Computed values

- In2SbAs in P-4m2, dilute Mn solute: r²SCAN+rVV10 (remark: it replaces In; with a chemical potential of -0.4 eV for the replaced atom) solution enthalpy referenced to the pure solute element 0.26 eV
- 3R-NbSe2 in R3m, dilute Ir solute: r²SCAN+rVV10 (remark: it replaces Nb; with a chemical potential of -2.66 eV for the replaced atom) solution enthalpy referenced to the pure solute element -1.04 eV
- Ba2In in Pnma, no. 62, isolated Si solute atom: r²SCAN (remark: it replaces In; with a chemical potential of -1.0 eV for the replaced atom) solution enthalpy referenced to the pure solute element -0.87 eV
- orthorhombic perovskite CaRuO3, isolated Ir solute atom: r²SCAN (remark: it replaces Ru; with a chemical potential of -1.4 eV for the replaced atom) solution enthalpy referenced to the pure solute element -0.36 eV
- Li15Pd4 in I-43d, dilute Si solute: r²SCAN (remark: it replaces Pd; with a chemical potential of -1.1 eV for the replaced atom) solution enthalpy referenced to the pure solute element -0.97 eV
- L12 Cu3Au in Pm-3m, dilute Mn solute: r²SCAN (remark: it replaces Cu; with a chemical potential of -0.03 eV for the replaced atom) solution enthalpy referenced to the pure solute element -0.20 eV
- Mn7Pd9 in I4/mmm, no. 139, isolated Sn solute atom: r²SCAN (remark: it replaces Mn; with a chemical potential of -0.88 eV for the replaced atom) solution enthalpy referenced to the pure solute element -1.16 eV
- LaRhSn2 in Cmcm, dilute Mn solute: r²SCAN (remark: it replaces Rh; with a chemical potential of -1.02 eV for the replaced atom) solution enthalpy referenced to the pure solute element 0.38 eV
- L12 NiPt3, isolated Si solute atom: r²SCAN (remark: it replaces Pt; with a chemical potential of -0.03 eV for the replaced atom) solution enthalpy referenced to the pure solute element -1.43 eV
- AlB2-type ZrB2 in P6/mmm, no. 191, isolated Cu solute atom: r²SCAN (remark: it replaces B; with a chemical potential of -1.59 eV for the replaced atom) solution enthalpy referenced to the pure solute element 0.87 eV
- Nb3Cr3N in Fd-3m, no. 227, isolated Si solute atom: r²SCAN (remark: it replaces Cr; with a chemical potential of 0.0 eV for the replaced atom) solution enthalpy referenced to the pure solute element -2.16 eV
- hcp Hf in P63/mmc, dilute Sc solute: r²SCAN (remark: it replaces Hf) solution enthalpy referenced to the pure solute element -0.05 eV, heat of solution ΔH_sol at the solubility limit 0.01 eV, solute relaxation volume 0.8 Å³ per solute atom
- Y3Rh2Si3 in Cmcm, no. 63, dilute B substitutional on Si: r²SCAN (remark: with a chemical potential of -1.31 eV for the replaced atom) solution enthalpy referenced to the pure solute element 0.26 eV
- SrRuO3 in R-3c, no. 167, isolated Ni solute atom: r²SCAN (remark: it replaces Ru; with a chemical potential of -1.2 eV for the replaced atom) solution enthalpy referenced to the pure solute element -1.78 eV
- δ-WN in P-6m2, dilute Pt solute: r²SCAN (remark: it replaces W; with a chemical potential of 0.0 eV for the replaced atom) solution enthalpy referenced to the pure solute element 1.18 eV
- Heusler Co2FeGe, isolated As solute atom: r²SCAN (remark: it replaces Ge; with a chemical potential of -0.39 eV for the replaced atom) solution enthalpy referenced to the pure solute element 0.19 eV
- CePd2Si2 in I4/mmm, no. 139, isolated Ca solute atom: r²SCAN (remark: it replaces Ce; with a chemical potential of -2.6 eV for the replaced atom) solution enthalpy referenced to the pure solute element -1.86 eV
- Ba2Nb5O9 in P4/mmm, no. 123, isolated Sb solute atom: r²SCAN (remark: it replaces Nb; with a chemical potential of -0.64 eV for the replaced atom) solution enthalpy referenced to the pure solute element 3.45 eV
- kotulskite (PdTe), isolated Sn solute atom: r²SCAN (remark: it replaces Te; with a chemical potential of -0.25 eV for the replaced atom) solution enthalpy referenced to the pure solute element -0.62 eV
- Cu3Au-type Ni3Pt, isolated Zn solute atom: r²SCAN (remark: it replaces Ni; with a chemical potential of -0.05 eV for the replaced atom) solution enthalpy referenced to the pure solute element -0.67 eV
- MnP-type NiSi, isolated Al solute atom: r²SCAN (remark: it replaces Si; with a chemical potential of -0.31 eV for the replaced atom) solution enthalpy referenced to the pure solute element -0.48 eV
- Ti3P-type Nb3Si in P42/n, no. 86, isolated Sb solute atom: r²SCAN (remark: it replaces Si; with a chemical potential of -1.97 eV for the replaced atom) solution enthalpy referenced to the pure solute element -0.44 eV
- Pd8Te in I4/mmm, no. 139, isolated Cu solute atom: r²SCAN (remark: it replaces Te; with a chemical potential of -1.25 eV for the replaced atom) solution enthalpy referenced to the pure solute element -0.29 eV
- C40 NbSi2 in P6222, dilute Ir solute: r²SCAN (remark: it replaces Nb; with a chemical potential of -1.61 eV for the replaced atom) solution enthalpy referenced to the pure solute element -0.33 eV
- NbPd2 in Immm, dilute Si solute: r²SCAN (remark: it replaces Pd; with a chemical potential of -0.63 eV for the replaced atom) solution enthalpy referenced to the pure solute element -0.63 eV
- Ti4GeSi7 in P-1, no. 2, dilute B substitutional on Si: r²SCAN (remark: with a chemical potential of -0.05 eV for the replaced atom) solution enthalpy referenced to the pure solute element 0.37 eV
- NiCu3 in Pm-3m, no. 221, isolated Co solute atom: r²SCAN (remark: it replaces Cu; with a chemical potential of 0.0 eV for the replaced atom) solution enthalpy referenced to the pure solute element 0.31 eV
- Sc3Fe2Si3 in Cmcm, dilute Hf solute: r²SCAN (remark: it replaces Sc; with a chemical potential of -0.8 eV for the replaced atom) solution enthalpy referenced to the pure solute element -0.80 eV
- SrPtIn in Pnma, no. 62, isolated Au solute atom: r²SCAN (remark: it replaces Pt; with a chemical potential of -1.48 eV for the replaced atom) solution enthalpy referenced to the pure solute element -1.06 eV
- Sr2Bi2Ti2OF2 in I4/mmm, dilute N solute on O's site: r²SCAN (remark: with a chemical potential of -5.67 eV for the replaced atom) solution enthalpy referenced to the pure solute element -3.21 eV
- Ti7SiN8 in Fm-3m, dilute Ca solute: r²SCAN (remark: it replaces Si; with a chemical potential of 0.0 eV for the replaced atom) solution enthalpy referenced to the pure solute element -2.56 eV
- body-centered tetragonal In, isolated Ag solute atom: r²SCAN (remark: it replaces In) solution enthalpy referenced to the pure solute element 0.15 eV, heat of solution ΔH_sol at the solubility limit 0.35 eV, solute relaxation volume -12.0 Å³ per solute atom